Calculated properties

YScIrNi (space group F-43m), (110) surface, 11.6 Å film by v2-sregTM -> density of states within about 0.2 eV of the Fermi energy 0.587 states/eV per atom
Ni<sub>3</sub>Pd<sub>4</sub>VGe<sub>4</sub> (space group Amm2) by PBEsol -> density of states within about 0.4 eV of the Fermi energy 0.601 states/eV per atom, spin polarization near the Fermi level -0.32 %, maximum atom-resolved spin moment 1.146 Bohr magnetons